DFT results

Calculations on an O atom (bonded to 2 In, 1 Ga and 1 Zn; 3.53 Å from the defect) at an O vacancy holding one H (charge -1; as H on metal; the missing O was bonded to 2 In and 1 Ga; nearest metals In at 1.4 Å, In at 2.1 Å, Ga at 2.7 Å, Ga at 3.2 Å and Zn at 3.2 Å) in InGaZnO$_4$ in a low-density amorphous state at 5.53 g/cm³ with DFT (r2SCAN) (remark: such values missed their lab check; a learned potential made the glass; it may ionize in a larger cell; metals trap two of the electrons, and in HSE06 such forms are almost never as stable as charge +1) yield a ¹⁷O C_Q of -2.96 MHz and an asymmetry parameter of the nuclear quadrupole interaction of 0.89.

Calculations on the Σ11 [1-10](332) symmetrical tilt grain boundary in fcc iridium with RPBE (remark: the same calculation in r2SCAN missed its lab check) yield an E$_{GB}$ of 1.314 J/m2.